| Compound | Symmetry | System | Method | Lattice parameter a [Å] | b-axis lattice constant [Å] | Unit-cell edge length c [Å] | Density [g/cm^3] | Average nearest-neighbor distance ⟨d$_{NN}$⟩ [Å] | Shortest Te nearest-neighbour distance [Å] | observed |
|---|---|---|---|---|---|---|---|---|---|---|
| Cu$_{2}$SnTe$_{3}$ (copper tin telluride) | Cc, monoclinic | -1% uniaxial strain along [001] | r2SCAN meta-GGA | 7.494 | 13.02 | 7.440 | 6.083 | 2.603 | 2.560 | unstrained Cu2SnTe3 (cubic, F-43m): density 6.28 g/cm³ (calculated from X-ray cell) |